{"formula": "Hf2FeCo2", "sg": "Immm", "xc": "PBEsol", "cell volume per atom [A^3/atom]": 14}
{"formula": "PbCu2SiTe4", "sg": "I222", "xc": "HSE06", "computed minimum direct band gap [eV]": 0.702, "median optical excitation energy [eV]": 3.466}
{"formula": "MgLaIrGe2", "sg": "No. 22", "case": "F222 site ordering", "xc": "PBEsol", "ΔE_f [eV/atom]": -0.7}
{"formula": "Ga4BP5", "sg": "R3m", "case": "at 3 GPa", "xc": "RS-DDH", "computed minimum direct band gap [eV]": 1.369}